Q: What does r2SCAN+rVV10 give for a free-standing (110) film of 5 cation layers cut from rock salt (Fm-3m) GaN (bare) (remark: not checked against measurements)?
A: The energy of the crystal that it was cut from relative to the bulk wurtzite (P63mc) phase is 867.8 meV per cation.

Q: What does HSE06+D3(BJ)//r2SCAN+rVV10 give for a single Ag adatom on monolayer WS2 (unreacted with the surface) (remark: the same calculation in r2SCAN+rVV10 missed its lab check)?
A: The single-atom adsorption strength relative to the gas-phase atom (higher = more strongly bound) is 0.71 eV.